Calculated properties

Ta3NbW2Cu2 (Pmm2, #25); HISS+SOC; near-Fermi-level density of states (DOS, window half-width ≈ 0.2 eV): 0.636 states/eV per atom
HfZrSe3Te (P3m1); LDA; near-Fermi-level density of states (DOS, window half-width ≈ 0.2 eV): 0.199 states/eV per atom
NbZrCN (R3m, #160); PBEsol; near-Fermi-level density of states (DOS, window half-width ≈ 0.2 eV): 0.333 states/eV per atom; ⟨vF⟩: 6.683 10⁵ m/s
Pt2Cu5Ni (I4/mmm, #139); PBEsol (remark: doubtful: the average over energy may be far from the value at the Fermi level itself, and can even change the other way); near-Fermi-level density of states (DOS, window half-width ≈ 0.2 eV): 0.785 states/eV per atom